SnCoCuAu (No. 156), under an applied pressure of 10 GPa / HSEsol / calculated band gap E_g 0.00 eV
MgAs2 (No. 98) / PBEsol / calculated band gap E_g 0.72 eV